First-principles data

bare Pt(111), surface Pt atom (bonded to 9 Pt, and to O of the adsorbate; level with the adsorbate-free surface's top heavy atom) beside intact adsorbed hexafluoroacetylacetone (enol), coverage 0.94 per nm² by r2SCAN on r2SCAN+rVV10 geometries -> Bader charge on Pt in the ground state 0.18 e, Pt Bader charge (core-hole state, incl. hole charge) 0.19 e
aqueous oxidation of the Si-H bond of SiH-H on an edge of a ten-atom cage cut from silicon and capped with H, as on a (100) face (a cluster model of silicon) by ClO⁻, multistep oxidation in 1 M etchant with 3 extra explicit solvent waters by PBE0-D3(BJ)/SMD//B3LYP-D4 (remark: this method missed its lab check) -> Gibbs energy change ΔG for forming the prereaction complex from the separated reactants at 25 °C 44.9 kJ mol⁻¹, Gibbs free energy of the intermediate (adduct) relative to the separated reactants at 25 °C 48.3 kJ mol⁻¹, relative free energy of the second TS (reference: separated reactants), H–O bond forming as the Si–H and O–Cl bonds break, 25 °C 74.4 kJ mol⁻¹, G$_{rel}$ of the product complex (25 °C, reference: infinitely separated reactants) -361.5 kJ mol⁻¹
α-cristobalite SiO2(101) with 4.9 single silanols per nm², C atom (in C4H11HfO3; bonded to 2 H, O and C; one of 2 alike) of the adsorbed product of the step O-Hf(OEt)3* + H2O → O-Hf(OH)(OEt)2* + EtOH (earlier: Hf(OEt)4 monomer binds at O-H and loses OEt as EtOH), coverage 0.61 per nm² by r2SCAN ΔSCF on r2SCAN+rVV10 geometries (remark: not checked against measurements; the product may have lower forms) -> core-level C 1s binding-energy shift (relative to C bonded to 2 H, O and C in gaseous Hf(OEt)4) -0.09 eV
hydroxylated monoclinic HfO2(-111), with 2.3 terminal OH, 2.3 bridging OH and 2.3 H2O per nm², N atom (in C9H17N2Zr; bonded to 2 C and Zr; N-C 1.45 Å, N-Zr 2.10 Å) of the adsorbed product of the step O-H* + ZrCp(NMe2)3 → O-Zr(C5H5)(NMe2)2* + HNMe2, coverage 0.76 per nm² by r2SCAN ΔSCF on r2SCAN+rVV10 geometries (remark: its lab check passed, but had no case like this; the product may have lower forms) -> E$_{B}$(N 1s) (adsorbate-free surface E$_{vac}$ = 0, calibrated to one experimental line) 401.98 eV
an NbOI2-type monolayer of TiOF2, relaxed from a polar start by r²SCAN (remark: not checked against measurements; the polar form is unstable; another form is lower than the polar one) -> calculated band gap 3.36 eV
Zn-doped Ge (Fd-3m, 3.4×10²⁰ cm⁻³, 0.781 at.% substitutional Zn), neutral dopants in a periodic supercell, undoped r2SCAN lattice parameters, without SOC, CBM taken at L by TASK on r2SCAN geometries (remark: not checked against measurements) -> E$_{VBM}$ − E$_{F}$ 0.318 eV, ε$_{c}$ − ε$_{F}$ 1.006 eV
B diffusion along the coincidence interface of Rh(111) with O-terminated α-quartz SiO2(0001), matched at 13:4 surface cells, rotated by 13.9°, SiO2 strained by -1.5% and -1.5% by RPBE (remark: the same calculation in r2SCAN missed its lab check; an idealized interface; metastable, as the host can rebuild around the defect; some host atoms leave their sites in the lowest form) -> energy of the segregated solute minus that at its most stable site in bulk Rh -3.09 eV
wurtzite (B4) ZnO with a bare (10$\bar{1}$0) surface, Cl atom (bonded to 2 Zn of the surface) of reacted SiMe3Cl (split into C3H9Si (on O) and Cl (on Zn)), adsorbed at an areal density of 0.75/nm² by HSE06 ΔSCF on r2SCAN+rVV10 geometries (remark: its lab check passed, but had no case like this; other products may be lower) -> E$_{B}$(Cl 2p3/2) (adsorbate-free surface E$_{vac}$ = 0, calibrated to one experimental line) 203.70 eV
monoclinic ZrO2 in P21/c, N on O's site next to Si on Zr's site, in its lowest form at each charge by DD-r2SCAN (remark: not checked against measurements) -> relaxation volume of the defect with charge -1, electron chemical potential at the VBM 5.8 Å3, charge-state -1 relaxation volume, Fermi level pinned to the conduction band edge 5.5 Å3, dΔE_f/dε for (001) in-plane biaxial strain (positive in tension), q = -1, ε$_{F}$ = 0 at the VBM 94 meV/%, rate of change of formation energy with axial tensile strain, stress applied along [100] only, charge -1, electron chemical potential at the valence band maximum -42 meV/%
carbon (C) in Fd$\bar{3}$m, no. 227, $\mathrm{Sn_{C}}$–$\mathrm{Be_{C}}$ pair, charge +1, spin 1/2, about Cs symmetry, nucleus: C with 4 C at 1.52 to 1.55 Å, 2.37 Å from the atom with the most spin, mean of 4 alike by r2SCAN on HSE06 geometries (remark: in a test radical the isotropic part was over 25% off the all-electron value) -> A$_{iso}$(¹³C) 9.08 MHz, dipolar part of the ¹³C hyperfine interaction, (A∥ − A$_{iso}$)/2 2.99 MHz
alpha-aluminium oxide in R$\bar{3}$c, no. 167, $\mathrm{V_{Al}}$–$\mathrm{Ca_{Al}}$ pair, charge -3, spin 1/2, about C1 symmetry, nucleus: Al with 6 O at 1.82 to 1.97 Å, 3.86 Å from the atom with the most spin by DD-PBE0 on HSE06 geometries (remark: the isotropic part lacks core polarization) -> a$_{iso}$(²⁷Al) 15.5 MHz, b(²⁷Al) = (A$_{∥}$ − A$_{iso}$)/2 3.61 MHz
clean rutile SnO$_{2}$(110), surface O atom (bonded to H and 2 Sn; level with the adsorbate-free surface's top heavy atom) beside reacted acetylacetone (enol) (split into C5H7O2 (on Sn) and H (on O)), adsorbed at an areal density of 0.78/nm² by HSE06 ΔSCF on r2SCAN+rVV10 geometries (remark: its lab check passed, but had no case like this; other products may be lower) -> E$_{B}$(O 1s) (adsorbate-free surface E$_{vac}$ = 0, calibrated to one experimental line) 538.60 eV, O 1s core-level shift with respect to the substrate line 1.60 eV
near-interface Ga dangling bond backed by three N, SiO$_{2}$ on GaN(1$\bar{1}$00), 0.7 Å into the GaN from interface 2, total charge 0, reaction: Ga• + H2O → Ga-OH + H by LC-ωPBE (remark: one path at one site in one model; the end was held apart, and is no minimum; not checked against measurements) -> final-state energy relative to the isolated neutral dangling bond and gas-phase H$_{2}$O 1.45 eV
CH3OH adsorbed on Ru(0001) precovered with 9.8 O per nm², 1.02 nm² cell by optB88-vdW//rev-vdW-DF2 (remark: the same calculation in rev-vdW-DF2 missed its lab check on clean surfaces) -> adsorption energy, with more negative values meaning stronger binding -1.23 eV, shift in adsorption energy vs. the clean surface (positive if weaker) -0.45 eV
amorphous oxide of Ga and Zn in the atomic ratio 5:1, Ga atom (bonded to 4 O at 1.81 to 1.89 Å), pristine structure from quench run 4 by LAK on r2SCAN geometries (remark: such values missed their lab check; a learned potential made the glass) -> ⁷¹Ga C_Q -18.3 MHz
the reaction NiI2* → NiI* + I* on Al-terminated NiAl(100) by optB88-vdW//rev-vdW-DF2 (remark: the same calculation in rev-vdW-DF2 missed its lab check) -> transition-state energy relative to the adsorbed reactant 0.01 eV